First-principles data

zinc monoxide (ZnO), N dopant on an O site complexed with an Ag dopant on a Zn site (N_O–Ag_Zn), charge +3, spin 1/2, about Cs symmetry, nucleus: Zn with 3 O at 1.89 to 1.90 Å, 2.55 Å from the atom with the most spin
functional: r2SCAN on HSE06 geometries
quadrupole coupling constant of ⁶⁷Zn: 62.2 MHz
atomic spin population (Voronoi partitioning): 0.001 electrons

indium gallium zinc oxide (InGaZnO4) (No. 10), In-site vacancy complexed with a N dopant on an O site (V_In–N_O), Ga and Zn ordered in rows, charge -1, spin 1/2, on the In site with 6 O at a mean 2.19 Å and the O site with 1 Ga and 3 In at a mean 2.15 Å, about C1 symmetry, nucleus: Zn with 4 O at 1.93 to 2.10 Å, 2.92 Å from the atom with the most spin
functional: r2SCAN on HSE06 geometries
remark: this charge is never the stable one
quadrupole coupling constant of ⁶⁷Zn: 20.4 MHz
atomic spin population (Voronoi partitioning): 0.001 electrons

monoclinic gallium sesquioxide, Zn dopant on a Ga site complexed with a Fe dopant on a Ga site (Zn_Ga–Fe_Ga), charge +1, spin 3/2, on the Ga site with 4 O at a mean 1.84 Å and the Ga site with 6 O at a mean 2.00 Å, about C1 symmetry, nucleus: Zn with 4 O at 1.88 to 2.07 Å, part of the defect, 3.43 Å from the atom with the most spin
functional: r2SCAN on HSE06 geometries
remark: the ground state is unsure
quadrupole coupling constant of ⁶⁷Zn: 32.1 MHz
atomic spin population (Voronoi partitioning): 0.016 electrons

wurtzite AlN (P63mc), S on N's site next to Zn on Al's site, charge +1, spin 1/2, about Cs symmetry, nucleus: Zn with 3 N at 1.91 to 2.14 Å and 1 S at 2.23 Å, part of the defect, 2.14 Å from the atom with the most spin
functional: r2SCAN on HSE06 geometries
remark: the sign means little, as η is near 1
quadrupole coupling constant of ⁶⁷Zn: -40.8 MHz

diamond cubic Si (Fd-3m), Te on Si's site next to Zn on Si's site, charge +1, spin 1/2, about Cs symmetry, nucleus: Zn with 3 Si at 2.32 to 2.39 Å and 1 Te at 2.69 Å, part of the defect, 2.39 Å from the atom with the most spin
functional: DD-PBE0 on HSE06 geometries
remark: probably depends on the cell's size; the sign means little, as η is near 1
quadrupole coupling constant of ⁶⁷Zn: -34.4 MHz

hexagonal lanthanum sesquioxide (No. 164), Zn dopant on a La site (Zn_La), charge +1, spin 1, about Cs symmetry, nucleus: Zn with 4 O at 2.00 to 2.09 Å, part of the defect, 3.34 Å from the atom with the most spin
functional: r2SCAN on HSE06 geometries
remark: a lower, rearranged state exists
quadrupole coupling constant of ⁶⁷Zn: 21.4 MHz
atomic spin population (Voronoi partitioning): -0.006 electrons

α-aluminum(III) oxide, Zn dopant on an Al site complexed with a N dopant on an O site (Zn_Al–N_O), charge +1, spin 1/2, about C1 symmetry, nucleus: Zn with 4 O at 1.84 to 2.01 Å and 1 N at 2.22 Å, part of the defect, 2.22 Å from the atom with the most spin
functional: r2SCAN on HSE06 geometries
remark: this charge is never the stable one
quadrupole coupling constant of ⁶⁷Zn: -27.4 MHz
atomic spin population (Voronoi partitioning): 0.029 electrons